Calculated properties

Within r2SCAN+D4, Te substituting for I (3-fold site) in Cs2Li3I5 (C2/m) (10% Te) is found to have a net spin moment of the cell of 1 μB and a largest spin moment on one atom of 0.519 μB.

A neutral Ca vacancy in CaCoAsO4F (C2/c) (32-atom cell) was studied in r2SCAN+rVV10 (remark: doubtful: the cell isn't fully relaxed), where its net spin moment of the cell equals 14 μB and its largest spin moment on one atom equals 2.909 μB.